Computed values

Within r2SCAN meta-GGA, InAuSb2 [P3m1] is found to have a density of states within about 0.2 eV of the Fermi energy of 0.524 states/eV per atom and an avg. Fermi velocity vF of 6.536 10⁵ m/s.
C1 Cd3 Te1 [Pmmm] (pressure: 1 GPa) was studied in PBEsol+SOC, where its density of states within about 0.2 eV of the Fermi energy equals 0.238 states/eV per atom.
Ge2 Si4 W3 [Fmm2] was studied in TPSS (remark: doubtful), where its density of states within about 0.2 eV of the Fermi energy equals 0.113 states/eV per atom.
HfNbCl6 [Fm-3m] was studied in DFT (PBE), where its density of states within about 0.2 eV of the Fermi energy equals 0.745 states/eV per atom.
Within PBE+U, Ba2FeNbO6 [P4/mmm] (remark: not the ground state) is found to have a density of states within about 0.2 eV of the Fermi energy of 0.042 states/eV per atom, a spin polarization around the Fermi energy of 46.05 % and a largest on-site spin moment of 4.196 Bohr magnetons.
Within DFT (PBE), B1 Mn2 [I4/mcm] is found to have a density of states within about 0.2 eV of the Fermi energy of 0.880 states/eV per atom.
Within DFT (PBEsol), SrCd2O3 [Cmmm] (on the lattice of SrMn2O3) is found to have a density of states within about 0.2 eV of the Fermi energy of 0.239 states/eV per atom.
Within PBE+D3, a two-dimensional (2D) nanosheet of As1 In1 S4 (remark: doubtful: the average over energy may be far from the value at the Fermi level itself, and can even change the other way) is found to have a density of states within about 0.2 eV of the Fermi energy of 0.372 states/eV per atom.
Within r2SCAN meta-GGA, Cu3Au-type TiPt3 (remark: doubtful) is found to have a density of states within about 0.2 eV of the Fermi energy of 0.321 states/eV per atom.
Within RPBE, Ag2 Al1 Cu1 [P3m1] is found to have a density of states within about 0.2 eV of the Fermi energy of 0.210 states/eV per atom and an avg. Fermi velocity vF of 10.42 10⁵ m/s.
trigonal BaSi2 [P-3m1] (applied [11-20]–[0001] shear of +3%) was studied in WC, where its density of states within about 0.2 eV of the Fermi energy equals 0.370 states/eV per atom, its strain energy equals 3.690 meV per atom and its shear stress component equals 1.593 GPa.
C2 Ta1 V1 [R-3m] (+0.75% uniaxial strain parallel to [0001]) was studied in DFT (PBE), where its density of states within about 0.2 eV of the Fermi energy equals 0.414 states/eV per atom, its avg. Fermi velocity vF equals 4.823 10⁵ m/s, its strain energy equals 0.833 meV per atom and its stress along the uniaxial loading direction (positive for tension) equals 3.591 GPa.
Fe2Co2Ni [R3m] (-1.5% uniaxial strain along [11-20]) was studied in DFT-LDA, where its density of states within about 0.2 eV of the Fermi energy equals 1.286 states/eV per atom, its spin polarization around the Fermi energy equals -22.36 % and its largest on-site spin moment equals 2.223 Bohr magnetons.
A two-dimensional (2D) nanosheet of ordered SnS1.5Se0.5 (in the unit cell of W2S3Se) was studied in r2SCAN meta-GGA, where its density of states within about 0.2 eV of the Fermi energy equals 0.178 states/eV per atom.
Nb1 Se4 V1 [P-6m2] was studied in r2SCAN+rVV10, where its density of states within about 0.2 eV of the Fermi energy equals 0.501 states/eV per atom, its spin polarization around the Fermi energy equals 12.66 % and its largest on-site spin moment equals 1.158 Bohr magnetons.
Within DFT (PBE), C1 Pb1 Sc3 [Pm-3m] is found to have a density of states within about 0.2 eV of the Fermi energy of 0.503 states/eV per atom.